Simulation summary

crystal & symmetry & system & theory & remark & specific surface energy [J/m2] \\
\hline
(11$\bar{2}$0) Zn$_{2}$SSe surface & R3m & 5.8 Å film & TPSS & doubtful: it includes the strain energy of another functional's geometry & 0.36 \\
(001) pyrite-type PdSb$_{2}$ surface & - & 9.8 Å film & GGA-PBEsol & doubtful: it includes the strain energy of another functional's geometry & 0.70 \\
(010) InGa$_{2}$Al$_{2}$As$_{5}$ surface & Cm & 8.2 Å film & GGA-PBE & - & 0.57 \\
IrInBi & F-43m & (110) surface, 4.6 Å film & r²SCAN & doubtful: it includes the strain energy of another functional's geometry & 0.78 \\
(11$\bar{2}$0) ZrTi$_{2}$NbN$_{4}$ surface & R3m & 6.1 Å film & MACE-MPA-0 (machine-learned potential) & - & 2.19 \\
silver subfluoride (Ag2F) & P-3m1 & (11-20) surface, 5.9 Å film & GGA-PBEsol & - & 0.82 \\
(010) Ca$_{2}$SnO$_{4}$ surface & Pbam & 9.7 Å film & GGA-PBE & doubtful: it includes the strain energy of another functional's geometry & 1.25 \\
(11$\bar{2}$0) Al$_{3}$BiAsSb surface & P3m1 & 4.3 Å film & r²SCAN & - & 0.47 \\
CdZnNF & P3m1 & (11-20) surface, 10.2 Å film & GGA-PBE & doubtful: it includes the strain energy of another functional's geometry & 0.51 \\
(010) CdZnO$_{2}$ surface & Cm & 3.4 Å film & GGA-PBE & - & 0.59 \\
hexagonal WSi2 & P6222 & (0001) surface, 11.0 Å film & PET-MAD-S 1.6 (machine-learned potential) & - & 1.82 \\
(001) CoNi$_{2}$Si$_{6}$ surface & Immm & 17.0 Å film & GGA-PBEsol & - & 1.56 \\